Formula  Space group  Theory  Remark  Energy of mixing from AsP5 and AsBi5 in the Cm structure [meV/atom]
AsBi4P  Cm  HSE06+D3(BJ)  doubtful: the cell and its end members may not have kept one structure  27.34